With WC, we obtain for CaHfZrIr2 in I-4m2 (remark: doubtful: it includes the strain energy of another functional's geometry) an enthalpy of mixing ΔH_mix from the I4/mmm end members CaHf2Ir2 and CaZr2Ir2 of 0.102 meV atom⁻¹.